Task: estimate the GAM result for a neutral Ni-on-Al antisite (NiAl) (8-fold site) in PtNi6AgAl8 [#65] (32-atom supercell, referenced to the pure elements) (remark: doubtful: it includes the strain energy of another functional's geometry).
Answer: formation energy 1.0 eV

Task: estimate the r2SCAN meta-GGA result for a neutral N interstitial (N_i) in Hf2Ga2Al [#43] (30-atom supercell, referenced to the pure elements) (remark: doubtful).
Answer: formation energy -0.6 eV

Q: What does DFT (PBEsol) give for neutral interstitial Sn (Sn_i) in Nb4B2SnP [#187] (32-atom supercell, referenced to the pure elements)?
A: The formation energy is 7.1 eV.

Task: estimate the optB88-vdW result for neutral interstitial O (O_i) in LiSb3O8 [#14] (48-atom supercell, referenced to the pure elements) (remark: doubtful: it includes the strain energy of another functional's geometry).
Answer: formation energy 2.2 eV

Q: What does GAM give for a neutral Rh-on-Co antisite (next to 11 Co and 1 Rh) in RhCo8 [I4/mmm] (27-atom cell, Rh-rich) (remark: doubtful: it includes the strain energy of another functional's geometry)?
A: The formation energy is 0.5 eV.

Task: estimate the HSE06 hybrid DFT result for a neutral H interstitial (H_i) in Li2HfF6 [#162] (27-atom supercell, referenced to the pure elements) (remark: doubtful: the cell's symmetry or starting geometry may have kept it from a lower structure).
Answer: formation energy 4.1 eV

Q: What does HSE06 hybrid DFT give for the neutral Ir vacancy (VIr) in IrGe2 [#12] (supercell of 36 atoms, under germanium-rich conditions) (remark: doubtful: it includes the strain energy of another functional's geometry)?
A: The formation energy is 1.2 eV.

Task: estimate the BLYP result for a neutral P-on-Cr antisite (PCr) in CrPd5P [#123] (28-atom supercell, referenced to the pure elements) (remark: doubtful: it includes the strain energy of another functional's geometry).
Answer: formation energy 0.4 eV

Q: What does rVV10 give for neutral interstitial S (S_i) in Hf3PtS4Te4 [#10] (24-atom supercell, referenced to the pure elements)?
A: The formation energy is -0.3 eV.

Q: What does r2SCAN meta-GGA give for the neutral Ga vacancy (VGa) in ordered In0.6Ga0.4N [#44] (30-atom supercell, referenced to the pure elements)?
A: The formation energy is 7.5 eV.

Task: estimate the DFT (PBEsol) result for the neutral N vacancy (VN) (next to 1 Ga and 3 In) in In4GaAlN6 [#146] (24-atom supercell, referenced to the pure elements).
Answer: formation energy 1.6 eV

Q: What does r2SCAN meta-GGA give for the neutral Ni vacancy (VNi) (site 1 of 5) in FePt3Ni8 [#10] (24-atom supercell, referenced to the pure elements)?
A: The formation energy is 1.5 eV.

Task: estimate the SOGGA result for the neutral Al vacancy (VAl) in Ti2Cu3Al [#194] (36-atom supercell, referenced to the pure elements) (remark: doubtful: it includes the strain energy of another functional's geometry).
Answer: formation energy 3.2 eV

Q: What does DFT (PBEsol) give for the neutral C vacancy (VC) in Cs2LiCoC6N6 [#225] (32-atom supercell, referenced to the pure elements)?
A: The formation energy is 2.8 eV.

Q: What does DFT (PBEsol) give for the neutral Ca vacancy (VCa) (3-fold site) in SrCa2Cu2 [#9] (30-atom supercell, referenced to the pure elements)?
A: The formation energy is 1.4 eV.

Q: What does OFR2 give for a neutral P vacancy (site 2 of 2) in Al6P2As3Sb [Pmm2] (24-atom cell, from the pure elements) (remark: doubtful: it includes the strain energy of another functional's geometry)?
A: The formation energy is 4.1 eV.